harmonic transition-state theory on optB88-vdW//rev-vdW-DF2 predicts that the elementary step Al(CH<sub>2</sub>CHCH<sub>2</sub>)(CH<sub>3</sub>)<sub>2</sub>* + * → Al(CH<sub>2</sub>CHCH<sub>2</sub>)(CH<sub>3</sub>)* + CH<sub>3</sub>* on Al-terminated Ni<sub>2</sub>Al<sub>3</sub>(10-11) (remark: the same calculation in rev-vdW-DF2 missed its lab check on barriers) has a log10 of the forward rate constant in s⁻¹ (200 °C) of 8.2, a log10 of the forward rate constant in s⁻¹ (300 °C) of 8.8, a log10 of the forward rate constant in s⁻¹ (400 °C) of 9.3, a log10 of the backward rate constant in s⁻¹ (300 °C, per site at unit coverages) of 5.5 and a log10 of the reaction probability per collision from the gas (300 °C) of 0.0.
PBEsol on r2SCAN geometries gives zirconium on the aluminum site (Zr<sub>Al</sub>) in rhodium aluminide in Pm-3m (rich limits set by the pure elements or spontaneous vacancies, ignoring other compounds) (remark: not checked against measurements) a solution energy (Rh-rich, Zr from bulk Zr) of -1.19 eV and a solution energy (Al-rich, Zr from bulk Zr) of 0.74 eV.
rev-vdW-DF2 on r2SCAN+rVV10 geometries predicts that one Ca atom on free-standing monolayer 1H-MoTe2 with two Te vacancies, one in each face and as close as they can be (remark: not checked against measurements; assumes that the spin changes freely; leaving the opening costs more) has a barrier to pass through the sheet from where it lands of 1.25 eV.
LC-ωPBE-D3(BJ)/SMD//B3LYP-D4 gives OH⁻ attack on the Si-O bond of the SiF<sub>3</sub>-OAl(OH)<sub>3</sub>⁻ cluster, a model of Al silicate, in water (3 further explicit waters, etchant at 1 mol/L, associative path) (remark: this method missed its lab check; continuum solvation is poor at so high a charge; includes the metal's uptake of water; the metal may hold too few waters; forms with a further bridge, which can be much lower, were left out) a Gibbs energy of the fourth intermediate relative to the separated reactants (adduct, 25 °C) of 13.9 kJ/mol, a Gibbs energy of the fifth intermediate relative to the separated reactants (adduct, 25 °C) of -8.6 kJ/mol, a Gibbs energy of the sixth transition state relative to the separated reactants (Si-O breaks, 25 °C) of 10.1 kJ/mol and a Gibbs energy of the product complex relative to the separated reactants (25 °C) of -22.9 kJ/mol.
DFT (r2SCAN) predicts that K migration by the vacancy mechanism in Ni3Si in Pm-3m (on Ni's site, paired with a vacancy of Ni) (remark: in the lowest pair an atom of Si has filled the Ni vacancy and left its own site empty) has a Bader charge of K (in the lowest state) of 0.53 e, a magnetic moment of K (in the lowest state) of 0 μB, a relaxation volume (in the lowest state) of 10.5 Å³, a shortest K-Ni distance (in the lowest state) of 2.43 Å and a shortest K-Si distance (in the lowest state) of 2.97 Å.
binary-encounter-Bethe (BEB) theory on Hartree-Fock orbitals with an ωB97M-V threshold predicts that gaseous YCl3(py) (name: trichloro(pyridine)yttrium) (remark: not checked against measurements) has a peak total electron-impact ionization cross section of 24.2 Å² and an electron energy at the peak of the ionization cross section of 74 eV.
HISS gives aluminum on the boron site (Al<sub>B</sub>) in h-boron nitride in P6<sub>3</sub>/mmc (net spin 0 μB at charge 0 and 1 μB at charge -1) (remark: one charge is never the lowest (negative U); such values missed their lab check) a relaxation energy (charge 0, from the geometry of charge -1) of 2.12 eV.
transition-state theory on HSE06-D3(BJ)//r2SCAN+rVV10 gives the reaction AsH3(g) → AsH2* + H* (dissociative adsorption) at the two atoms of one dimer (bare As and bare As) on bare AlAs(001)-c(4×4)β (the dimer is the middle one of its block, 1.28 nm² cell) (remark: r2SCAN+rVV10 missed its lab check on barriers) a log10 of the rate of crossing the barrier in s⁻¹ (from the gas at 1 Torr, per free site, 400 °C) of -6.6, a log10 of the rate of crossing the barrier in s⁻¹ (from the gas at 1 Torr, per free site, 550 °C) of -4.7, a log10 of the rate of crossing the barrier in s⁻¹ (from the gas at 1 Torr, per free site, 700 °C) of -3.3, a log10 of the rate constant of crossing the barrier in s⁻¹ (from the adsorbed state, 400 °C) of -0.2, a log10 of the rate constant of crossing the barrier in s⁻¹ (from the adsorbed state, 550 °C) of 2.1 and a log10 of the rate constant of crossing the barrier in s⁻¹ (from the adsorbed state, 700 °C) of 3.7.